crystal & symmetry & functional & ρ$_{calc}$ [g/cm^3] & ΔE vs. competing phases [meV per atom] & E$_{coh}$ [eV atom⁻¹] \\
\hline
Rb2CuVO4 & P-4 & r2SCAN meta-GGA & 3.86 & 54 & 4.72 \\